* 3C-SiC (F-43m, no. 216), Co_{C}, q = +1, Co relaxed off-site to a vacancy–interstitial-like geometry, no electron–phonon scattering, defect density 1e20 cm⁻³, T = 300 K, relaxation time approximation: HSE06 (partly with r2SCAN force constants) + T-matrix and Boltzmann transport (remark: the same calculation in r2SCAN missed its lab check on dopants that give free carriers; the defect's scattering is probably a little low; may not be converged in the phonon mesh; from a small supercell, whose images affect the defect strongly; rough, as a distortion around the defect is nearly unstable) frequency below which phonons carry 50% of the heat 2.6 THz, phonon MFP at 50% thermal conductivity accumulation 430 nm